With r2SCAN meta-GGA, we obtain for Cu<sub>2</sub>HPS<sub>4</sub> [P1, No. 1] (remark: doubtful) an electron effective mass m* of 0.53 m_0.
With optPBE-vdW, we obtain for Cs<sub>2</sub>NiPdC<sub>4</sub>N<sub>4</sub>Br<sub>2</sub> [I4/mmm, No. 139] (remark: doubtful) an electron effective mass m* of 0.88 m_0.
Calculations on Al5PAsSb3 [Imm2] with r2SCAN meta-GGA yield an electron effective mass m* of 0.40 m_0.
With r2SCAN meta-GGA, we obtain for ZnCd<sub>2</sub>HgTe<sub>4</sub> [P-42m, No. 111] an electron effective mass m* of 0.06 m_0.
With N12, we obtain for InAl3As2Sb2 [Cm] an electron effective mass m* of 0.11 m_0.
Calculations on Ag3Rb2KO6 [P2/m] with revTPSS yield an electron effective mass m* of 0.75 m_0.
Calculations on ordered MgAs<sub>0.75</sub>P<sub>1.25</sub> [P1, No. 1] with GLLB-SC yield an electron effective mass m* of 0.52 m_0.
With DFT (PBEsol), we obtain for CsScGeBr<sub>6</sub> [P312, No. 149] (remark: doubtful) an electron effective mass m* of 8.46 m_0.
With mBEEF, we obtain for ScSbSe<sub>2</sub>Te [Cm, No. 8] an electron effective mass m* of 0.49 m_0.
Calculations on As<sub>2</sub>OS<sub>2</sub> [P1, No. 1] with OFR2 yield an electron effective mass m* of 0.41 m_0.
Calculations on ZnAlSbTe [R3m, No. 160] with DFT (PBEsol) yield an electron effective mass m* of 0.11 m_0.
With HISS, we obtain for Sr<sub>2</sub>SnS<sub>3</sub> [C2/c, No. 15] an electron effective mass m* of 0.27 m_0.
With r2SCAN meta-GGA, we obtain for AuInO2 [R-3m] (remark: doubtful: the gap is so narrow that the bands may be inverted) an electron effective mass m* of 0.40 m_0.
With HSE06 hybrid DFT, we obtain for CaAlSiN<sub>3</sub> [P2<sub>1</sub>, No. 4] an electron effective mass m* of 1.02 m_0.
Calculations on KNa<sub>2</sub>P [Fm-3m, No. 225] with vdW-DF-cx yield an electron effective mass m* of 0.13 m_0.
With r2SCAN meta-GGA, we obtain for a free-standing 2D crystal of PbO [P6<sub>3</sub>mc, No. 186] (number of layers: 2) an electron effective mass m* of 0.59 m_0.
With HISS, we obtain for BaCaZnN<sub>2</sub> [I4mm, No. 107] (remark: doubtful) an electron effective mass m* of 0.46 m_0.
Calculations on Rb2Bi2O5 [P1] with AM05 (remark: doubtful: the cells may differ in a second way, such as a distortion that only some of them made, so their differences needn't come from the stated change) yield an electron effective mass m* of 2.10 m_0.
Calculations on MgCdZn<sub>3</sub>Te<sub>5</sub> [Imm2, No. 44] with MS0 yield an electron effective mass m* of 0.11 m_0.
With r2SCAN meta-GGA, we obtain for Mg<sub>2</sub>Al<sub>3</sub>GaS<sub>4</sub>Se<sub>4</sub> [P1, No. 1] an electron effective mass m* of 0.32 m_0.
With DFT-LDA, we obtain for ZrSSe [Pmn2<sub>1</sub>, No. 31] an electron effective mass m* of 0.61 m_0.
With DFT (PBEsol), we obtain for IrRh<sub>3</sub>P<sub>8</sub> [P1, No. 1] an electron effective mass m* of 1.63 m_0.
With rVV10, we obtain for a free-standing 2D crystal of InGa<sub>2</sub>Te<sub>3</sub> [Cm, No. 8] (number of layers: 2) an electron effective mass m* of 0.20 m_0.
With v2-sregTM, we obtain for IrRhP<sub>4</sub> [Pc, No. 7] an electron effective mass m* of 1.25 m_0.
Calculations on HfZr<sub>4</sub>PtS<sub>12</sub> [C2/m, No. 12] with r2SCAN+D3(BJ) yield an electron effective mass m* of 0.74 m_0.
Calculations on SrGe<sub>2</sub>I<sub>6</sub> [C2/m, No. 12] with HLE16 yield an electron effective mass m* of 0.76 m_0.
With r2SCAN+D3(BJ), we obtain for Ga<sub>2</sub>AlInSe<sub>6</sub> [Cm, No. 8] an electron effective mass m* of 0.17 m_0.
With vdW-DF2, we obtain for As<sub>5</sub>P<sub>3</sub> [P1, No. 1] an electron effective mass m* of 0.26 m_0.
Calculations on Al<sub>3</sub>B<sub>2</sub>P<sub>4</sub>As [Cm, No. 8] with DFT-LDA (remark: doubtful) yield an electron effective mass m* of 0.34 m_0.
With r2SCAN+rVV10, we obtain for CsLiPbSe<sub>2</sub> [C2/m, No. 12] an electron effective mass m* of 0.44 m_0.
With DFT-LDA, we obtain for N<sub>2</sub>S<sub>3</sub>Cl<sub>2</sub> [P2<sub>1</sub>, No. 4] an electron effective mass m* of 1.42 m_0.
With r2SCAN meta-GGA, we obtain for Cs2Cd2Br5Cl [I4/mmm] an electron effective mass m* of 0.20 m_0.